HSE06 hybrid DFT run on GaAlSb2 in P-4m2, S on Sb's site, an ordered alloy finished: nearest-neighbor S-Al distance (charge state 0) = 2.41 angstrom, S displacement from the ideal lattice site, charge state 0 = 0.08 angstrom